Calculated properties

When a phosphorus substitutional on arsenic (P_As) in AsAuN2Ti4 (P-6m2, No. 187) (1 of 4 replaced) is calculated with rMS-RPBEl, the density of states within about 0.4 eV of the Fermi level is 0.463 states/eV per atom.

We ran r2SCAN+SOC on Ir2Lu5 (C2/c, No. 15) and found that its density of states within about 0.4 eV of the Fermi level is 0.781 states/eV per atom.

We ran r2SCAN+rVV10 on an aluminum substitutional on zinc (Al_Zn) (site 1 of 4) in NbTi3Zn8 (P3m1, No. 156) (1 of 24 replaced) and found that its density of states within about 0.4 eV of the Fermi level is 0.526 states/eV per atom, its spin polarisation near the Fermi level is -22.87 %, its net spin moment of the cell is 12.58 μB and its largest spin moment on one atom is 1.224 μB.

We ran DFT-r2SCAN on Pt substituting for Au in Nb3Au2 (I4/mmm) (1 in 10) and found that its density of states within about 0.4 eV of the Fermi level is 0.650 states/eV per atom.

When a neutral tungsten-site vacancy (V_W) (site 2 of 2) in N5Ta3W2 (Amm2, No. 38) (50-atom host supercell) is calculated with r2SCAN+SOC, the density of states within about 0.4 eV of the Fermi level is 0.218 states/eV per atom.

We ran DFT-r2SCAN on an arsenic substitutional on antimony (As_Sb) in Mg2Pt5Sb (Pbam, No. 55) (1 of 4 replaced) and found that its density of states within about 0.4 eV of the Fermi level is 0.342 states/eV per atom.

When a neutral Ag interstitial in Ag6Sn5 (C2/c) (44-atom cell) is calculated with DFT-PBEsol, the density of states within about 0.4 eV of the Fermi level is 0.359 states/eV per atom.

When In2Ru (P4/mmm, No. 123) is calculated with DFT-HSE06, the density of states within about 0.4 eV of the Fermi level is 0.350 states/eV per atom.